## C8H4O4Sn in C2, (10-1) surface, ending in O over HO, from the bulk band edges
r2SCAN+rVV10 results
electron affinity: 3.8 eV

## SnO in Pmn21, C on O's site
r2SCAN+rVV10 with HSE06 band edges results
unpaired electrons (charge +3): 1
unpaired electrons (charge +1): 1
unpaired electrons (charge 0): 2
unpaired electrons (charge -1): 1
unpaired electrons (charge -2): 0.00

## wurtzite GaN in P63mc, Mg on Ga's site next to interstitial Be
HSE results
net spin moment (charge +1): 0 μB

## FeCoAs in #189, (11$\bar{2}$1) facet, terminated by CoAs over Fe
r²SCAN results
work function: 4.7 eV

## LiC2O2 in C2/m, N on O's site, site 4h at 0 0.26 0.5
r2SCAN with HSE06 band edges results
zero phonon line (hole capture at charge -1): 2.65 eV
relaxation energy (hole capture at charge -1): 0.69 eV
mean phonon energy (hole capture at charge -1): 108 meV
lower bound on the Huang Rhys factor (hole capture at charge -1): 6.3
classical barrier to nonradiative capture (hole capture at charge -1): 1.40 eV
emission peak if radiative (hole capture at charge -1): 1.96 eV

## bixbyite Y$_2$O$_3$, yttrium–oxygen divacancy
HSE results
remark: the host may rearrange around v_O–v_Y(+2)
net spin moment (charge +2): 1 μB

## ZnO, defect pair of N incorporated on the O sublattice and Ag incorporated on the Zn sublattice
HSE results
binding energy (positive if they attract) (Ag_Zn(0) + N_O(+2) → Ag_Zn–N_O(+2)): 2.09 eV
binding energy (positive if they attract) (Ag_Zn(0) + N_O(0) → Ag_Zn–N_O(0)): 0.87 eV
binding energy (positive if they attract) (Ag_Zn(-1) + N_O(0) → Ag_Zn–N_O(-1)): 0.74 eV

## monoclinic HfO$_2$, defect pair of Cu at an interstitial site and C incorporated on the O sublattice
PBE0 results
remark: the host may rearrange around C_O–Cu_i(+4); a level of C_O–Cu_i may be missing
binding energy (positive if they attract) (C_O(+3) + Cu_i(+1) → C_O–Cu_i(+4)): 0.11 eV

## monoclinic ZrO2 in P21/c, Al on Zr's site next to Y on Zr's site
HSE results
remark: the host may rearrange around Al_Zr–Y_Zr(0); the host may rearrange around Al_Zr(+1); the host may rearrange around Y_Zr(+1)
binding energy (positive if they attract) (Fermi level at the host's own trapped hole's level): 1.26 eV

## Ba$_3$Au in #63
r2SCAN+rVV10 results
exfoliation energy: 42.3 meV/Å²
exfoliation energy: 268 meV/atom
layer states at Fermi level: 0.74 per eV per atom
layer work function: 2.59 eV
layer net moment: 0.37 μB per formula unit

## BN in #194, Ag diffusing interstitially, hexagonal, 1+ charge state
HSE results
migration barrier (within the (0 0 1) plane): 0.04 eV

## Ag2BeSiS4 in I-4, Si on S's site
r2SCAN with HSE06 band edges results
remark: further charges may be stable
transition level above valence band (-1/-2): 2.97 eV
transition level below conduction band (-1/-2): 0.41 eV

## V$_2$O$_5$ in #9, O-site vacancy, Wyckoff position 4a at (0.52, 0.16, 0.02), chemical potentials most favourable to the defect
r2SCAN with HSE06 band edges results
remark: further charges may be stable
formation energy with Fermi level at valence band top (charge +2): -4.14 eV
formation energy with Fermi level at valence band top (charge +1): -1.96 eV

## Y3Ag2Zn9 in Immm, (100) surface, ending in Y3Ag2Zn9 over Y3Ag2Zn9
r²SCAN results
surface energy: 1.3 J/m2

## γ-Li$_3$PS$_4$, (110) facet, terminated by Li over S, Li and S, from the bulk band edges
r²SCAN results
electron affinity: 2.9 eV

## CaCoSn in P4/nmm
r2SCAN+rVV10 results
formation energy: -0.3 eV/atom